DFT results

reaction MoF6(g) + 3/4 Si2Cl6(g) + 9/4 H2(g) → Mo(s) + 3/2 SiF4(g) + 9/2 HCl(g) by optB88-vdW//rev-vdW-DF2 (remark: this method missed its lab check, putting depositions too far uphill) → electronic energy change of the reaction, ΔE -2.48 eV, Gibbs free energy change at 200 °C for gaseous reactants and products each at 1 bar -3.86 eV, Gibbs free energy change at 300 °C for gaseous reactants and products each at 1 bar -4.15 eV, Gibbs free energy change at 400 °C for gaseous reactants and products each at 1 bar -4.43 eV